DFT results

Compound, Space group, Functional, Formation energy per atom [eV per atom]
Sn2GeSiO8, Imm2, MACE-MPA-0 (machine-learned potential), -2.0